Ta$_{4}$CoNi$_{3}$Si$_{4}$ (space group Pm, No. 6) / GGA-PBE / average Ta-site bond length (11 nearest neighbors) 2.755 Å